Calculated properties

| Crystal | System | Functional | Remark | Energy of the heaped or upright form less the flat-lying form [eV] |
|---|---|---|---|---|
| Nb_6/hydroxylated α-Al2O3(0001) with 15.3 μ-OH per nm² | no reaction with the surface | HSE06+D3(BJ)//r2SCAN+rVV10 | the same calculation in r2SCAN+rVV10 missed its lab check; may include a change of the surface itself; rests on an intact structure that is metastable against reacting with the surface; the flat form isn't level | -2.26 |
| 4-atom Sn cluster on the bare, p(2×2)-reconstructed Ge(100) surface with buckled dimers | no reaction with the surface | GGA-PBEsol | the same calculation in r2SCAN+rVV10 missed its lab check; the flat form isn't level | 1.12 |
| Re 2-mer on Si(111) with a complete CH3 termination of one CH3 on every top Si atom | no reaction with the surface | rev-vdW-DF2 | the same calculation in r2SCAN+rVV10 missed its lab check; rests on an intact structure that is metastable against reacting with the surface | 0.03 |
| 4-atom W nanocluster on a bare rutile TiO2(110) support | no reaction with the surface | r2SCAN+rVV10 | this method missed its lab check; depends on the slab's thickness | 0.34 |
| Al6 cluster adsorbed on clean TaC(100) | no reaction with the surface | RPBE | the same calculation in r2SCAN+rVV10 missed its lab check | -0.05 |
| monolayer MoSe2 with an adsorbed Mg_5 cluster | no reaction with the surface | GGA-PBEsol | the same calculation in r2SCAN+rVV10 missed its lab check | 0.50 |
| 3-atom Zn cluster on the Mo(110) surface | no reaction with the surface | RPBE | the same calculation in r2SCAN+rVV10 missed its lab check | 0.94 |
| supported Mn_5 on the bare CoSi2(111) surface terminated by the Si-Co-Si trilayer | no reaction with the surface | r2SCAN+rVV10 | this method missed its lab check; the heaped form may be barely stable, or a saddle; the flat form isn't level | 2.26 |
| a 5-atom Fe cluster on monolayer WS2 | unreacted with the surface | r2SCAN+rVV10 | this method missed its lab check; the flat form isn't level | -0.92 |
| Sb3 cluster adsorbed on clean NiAl(110) | no reaction with the surface | r2SCAN+rVV10 | this method missed its lab check | 1.86 |